Computed values

| formula | case | functional | remark | result | experiment |
|---|---|---|---|---|---|
| orthorhombic HfSi$_2$(010)/tetragonal BaSrTi$_2$O$_6$(110) [perovskite (100)] contact | - | r²SCAN+rVV10 with HSE06 band edges | this method failed a lab check: a barrier's change between two metals on one substrate | φ$_{Bn}$ 0.21 eV; φ$_{Bp}$ 3.10 eV | - |
| PtIn2 on AlGaAs2(001) | - | r2SCAN | - | interface energy per unit area 0.90 J/m² | - |
| rhombohedral Y$_2$C(0001)/cubic CdTe(110) contact | - | r²SCAN+rVV10 with HSE06 band edges | this method failed a lab check: a barrier's change between two metals on one substrate | φ$_{Bn}$ 0.05 eV; φ$_{Bp}$ 1.24 eV | - |
| KTa$_{0.25}$Nb$_{0.75}$O$_3$–KTa$_{0.5}$Sb$_{0.5}$O$_3$ heterointerface, (001) orientation, at the in-plane lattice constant of KTa$_{0.5}$Sb$_{0.5}$O$_3$ | - | a dielectric-dependent hybrid+SOC | - | valence-band edge of KTa$_{0.25}$Nb$_{0.75}$O$_3$ above that of KTa$_{0.5}$Sb$_{0.5}$O$_3$ 0.497 eV; calculated bandgap of KTa$_{0.25}$Nb$_{0.75}$O$_3$ 3.042 eV; calculated bandgap of KTa$_{0.5}$Sb$_{0.5}$O$_3$ 5.050 eV | - |
| a-Y$_{0.8}$Ti$_{0.2}$O$_{1.6}$ on GaN | - | r²SCAN with hybrid band edges | a learned potential made the glass | valence-band edge of GaN above that of Y$_{0.8}$Ti$_{0.2}$O$_{1.6}$ 1.162 eV | - |
| crystalline Pd on an a-Al$_2$O$_3$ substrate, interfacial oxygen 2 nm⁻² | - | r²SCAN with HSE06 band edges | a learned potential made the glass; doubtful | φ$_{Bp}$ 2.52 eV | - |
| P4/nmm TaMoN(001) on I4/mmm In(110) | - | r²SCAN+rVV10 | - | work of separation 1.19 J/m²; shortest nearest-neighbor distance across the interface 3.02 Å; ΔΦ (TaMoN relative to In) -1.45 eV | - |
| interfacial In occupying Ge or Si lattice sites in the SiO$_2$/Si$_{0.5}$Ge$_{0.5}$(001) heterostructure | 1.62×10¹⁴ atoms/cm² | r2SCAN | includes band bending; an idealized interface; this method failed its lab check | upward shift of the SiO$_2$ band edges relative to those of Si$_{0.5}$Ge$_{0.5}$ caused by the dopant 0.33 eV | - |
| Ag on CdSe(000-1) | - | r²SCAN with HSE06 band edges | this method failed a lab check: a barrier's change between two contacts on one III–V crystal; this method failed a lab check: a barrier's change between two nitrides or other such compounds on Si or Ge | φ$_{Bn}$ -0.17 eV; φ$_{Bp}$ 1.58 eV | Ag on CdSe: Schottky barrier for electrons 0.43 eV (300 K, vacuum cleaved, photoresponse) |
| P6222 NbGe2(10-11) on P63mc BeO(10-10) | - | r²SCAN+rVV10 | this method failed a lab check: work of separation | work of separation 0.55 J/m² | - |
| LuSi/3C-SiC(100) | - | r2SCAN | - | interface energy per unit area 2.07 J/m² | - |
| a-AlBO$_3$ on InGaP$_2$ | - | dielectric-dependent PBE0 | a learned potential made the glass; this method failed its lab check | calculated E$_g$ (insulator) 8.479 eV | - |
| trigonal BaMg$_2$Sb$_2$(0001)/orthorhombic Sb$_2$Se$_3$(100) interface | - | r²SCAN+rVV10 | - | work of separation 0.41 J/m²; shortest nearest-neighbor distance across the interface 2.64 Å; interface dipole potential -0.34 eV | - |
| F-43m CdTe(110) on P-4m2 CdZnTe2(112) [zincblende (110)], fit 2 | - | r²SCAN+rVV10 | not checked against measurements | valence-band edge of CdTe above that of CdZnTe$_2$ -0.09 eV; conduction-band edge of CdTe above that of CdZnTe$_2$ -0.28 eV | - |
| amorphous Hf0.9Al0.1O1.95 on GaN | - | r²SCAN with hybrid band edges | a learned potential made the glass | valence-band edge of GaN above that of Hf$_{0.9}$Al$_{0.1}$O$_{1.95}$ 1.048 eV | - |
| WTeS on PtSeS | - | HSE06 with r²SCAN's spin-orbit shift | - | calculated bandgap of PtSeS 2.111 eV; calculated bandgap of WTeS 1.649 eV | - |
| cubic ScF$_3$(100)/spinel Co$_3$O$_4$(100) interface | - | r²SCAN+rVV10 | - | work of separation 1.79 J/m²; shortest nearest-neighbor distance across the interface 1.87 Å; interface dipole potential 2.03 eV | - |
| largely disordered Ni$_3$Pb on an a-ZrO$_2$ substrate, interfacial oxygen 7 nm⁻² | - | r²SCAN with HSE06 band edges | a learned potential made the glass; doubtful | φ$_{Bp}$ 2.855 eV | - |
| Sb(0001) on TeO2(101) (paratellurite structure) | - | r²SCAN+rVV10 with HSE06 band edges | - | φ$_{Bn}$ 1.62 eV | - |
| a-La$_{0.7}$Ta$_{0.3}$O$_{1.54}$N$_{0.17}$ on GaN | - | dielectric-dependent PBE0 | a learned potential made the glass | calculated E$_g$ (insulator) 5.058 eV | - |
| ZrS$_2$/PtSeTe van der Waals heterostructure | - | r²SCAN+rVV10 with HSE06 band edges | unreliable, as it has next to no gap; this method failed a lab check: barrier for holes | valence-band edge of PtSeTe above that of ZrS$_2$ 1.865 eV | - |
| WC on InP(001) | - | r²SCAN with HSE06 band edges | this method failed a lab check: a barrier's change between two contacts on one III–V crystal; this method failed a lab check: a barrier's change between two nitrides or other such compounds on Si or Ge | φ$_{Bn}$ 0.54 eV; φ$_{Bp}$ 0.79 eV | - |
| Pnma Sr3SiO(100) on F-43m BN(110) | - | r²SCAN+rVV10 with HSE06 band edges | - | valence-band edge of Sr$_3$SiO above that of BN 4.24 eV; conduction-band edge of Sr$_3$SiO above that of BN -0.87 eV | - |
| P63/mmc BaAgSb(10-12) on C2/c Y2SiO5(20-1) | - | r²SCAN+rVV10 | - | work of separation 1.06 J/m²; shortest nearest-neighbor distance across the interface 2.56 Å; interface dipole potential 0.80 eV | - |
| AuCu/InAs(100) | - | r²SCAN with HSE06 band edges | this method failed its lab check | φ$_{Bn}$ -0.35 eV; φ$_{Bp}$ 0.60 eV | - |
| CuZn(110)/molybdenum disilicide-structured MoSi$_2$(110) | - | r²SCAN+rVV10 | - | work of separation 2.95 J/m²; min(W$_{sep}$, 2γ_metal) 2.95 J/m²; angle of contact 34 °; interfacial distance 2.15 Å | - |
| Pnma NiGe(001) on I4/mmm NbGa3(112) | - | r²SCAN+rVV10 | - | work of separation 2.47 J/m²; shortest nearest-neighbor distance across the interface 2.44 Å; ΔΦ (NiGe relative to NbGa$_3$) 0.26 eV | - |
| δ-Ni$_2$Si(101)/hexagonal MnTe(0001) interface | - | r²SCAN+rVV10 | this method failed a lab check: work of separation | work of separation 1.64 J/m² | - |
| Pnma Mg2SiO4(101) on I-42m Cu2CdGeSe4(001) | - | r²SCAN+rVV10 with HSE06 band edges | - | valence-band edge of Mg$_2$SiO$_4$ above that of Cu$_2$CdGeSe$_4$ -1.97 eV; conduction-band edge of Mg$_2$SiO$_4$ above that of Cu$_2$CdGeSe$_4$ 3.98 eV | - |
| PdSe$_2$ monolayer/Ti(0001) interface | - | r²SCAN+rVV10 with HSE06 band edges | the sheet didn't stay whole; this method failed a lab check: a barrier's change between two contacts, against spectra | φ$_{Bn}$ 1.079 eV; φ$_{Bp}$ 1.166 eV | - |
| Hf$_3$W on an a-SiO$_2$ substrate | - | r²SCAN with HSE06 band edges | a learned potential made the glass; doubtful | φ$_{Bp}$ 5.576 eV | - |
| Au$_3$In/3C-SiC(100) | - | r2SCAN | - | interface energy per unit area 0.87 J/m² | - |